In3AlB2P3Sb3 [P31m, trigonal] | DFT-PBE (remark: doubtful: it includes the strain energy of another functional's geometry) | E_mix (ref. InAlPSb and InBPSb, both P3m1) -13.13 meV per atom
In3Al2BP3Sb3 [P31m, trigonal] | MS2 (remark: doubtful: it includes the strain energy of another functional's geometry) | E_mix (ref. InAlPSb and InBPSb, both P3m1) -17.61 meV per atom